When one Cl atom captured by the Zr monovacancy in ZrSi2 (zirconium disilicide) (Cmcm, orthorhombic) is calculated with r2SCAN (remark: not checked against measurements), the common logarithm of the vacancy content per matrix atom that puts half of the Cl in Cl–vacancy complexes at 100 °C is -31.0, the common logarithm of the vacancy content per matrix atom that puts half of the Cl in Cl–vacancy complexes at 400 °C is -17.3 and the common logarithm of the vacancy content per matrix atom that puts half of the Cl in Cl–vacancy complexes at 800 °C is -11.0.
We ran r2SCAN on one Cl atom captured by the Ta monovacancy in TaSi2 (tantalum disilicide) (P6_222, hexagonal) (remark: not checked against measurements) and found that its common logarithm of the vacancy content per matrix atom that puts half of the Cl in Cl–vacancy complexes at 100 °C is -57.1, its common logarithm of the vacancy content per matrix atom that puts half of the Cl in Cl–vacancy complexes at 400 °C is -31.9 and its common logarithm of the vacancy content per matrix atom that puts half of the Cl in Cl–vacancy complexes at 800 °C is -20.2.
When one Cl atom captured by the Nb monovacancy in NbB2 (niobium diboride) (P6/mmm, hexagonal) is calculated with RPBE on rescaled r²SCAN geometries (remark: not checked against measurements; the real crystal is probably full of vacancies, unlike this ideal one; the small cell strains the interstitial, raising its energy), the common logarithm of the vacancy content per matrix atom that puts half of the Cl in Cl–vacancy complexes at 100 °C is -68.8, the common logarithm of the vacancy content per matrix atom that puts half of the Cl in Cl–vacancy complexes at 400 °C is -38.7 and the common logarithm of the vacancy content per matrix atom that puts half of the Cl in Cl–vacancy complexes at 800 °C is -24.7.
We ran r2SCAN on one Cl atom captured by the W monovacancy in WC (tungsten carbide) (P-6m2, hexagonal) (remark: not checked against measurements; the small cell strains the interstitial, raising its energy) and found that its common logarithm of the vacancy content per matrix atom that puts half of the Cl in Cl–vacancy complexes at 100 °C is -89.8, its common logarithm of the vacancy content per matrix atom that puts half of the Cl in Cl–vacancy complexes at 400 °C is -50.0 and its common logarithm of the vacancy content per matrix atom that puts half of the Cl in Cl–vacancy complexes at 800 °C is -31.4.
We ran r²SCAN+rVV10 on rescaled r²SCAN geometries on one Cl atom captured by the Al monovacancy in Ni-Al compound Ni2Al3 (P-3m1, trigonal) (lowest-energy Al site) (remark: not checked against measurements; the lowest interstitial has a host atom off its site, which may take a high barrier to reach; in the undisturbed crystal it would dissolve less, bind to vacancies much more strongly and perhaps move faster; includes the vacancy's move to another kind of site) and found that its common logarithm of the vacancy content per matrix atom that puts half of the Cl in Cl–vacancy complexes at 100 °C is -35.3, its common logarithm of the vacancy content per matrix atom that puts half of the Cl in Cl–vacancy complexes at 400 °C is -19.7 and its common logarithm of the vacancy content per matrix atom that puts half of the Cl in Cl–vacancy complexes at 800 °C is -12.5.